{"formula": "MnNi8Pt2Pd", "sg": "Amm2", "xc": "DFT-PBEsol", "magnetic moment [Bohr magnetons per atom]": 0.77}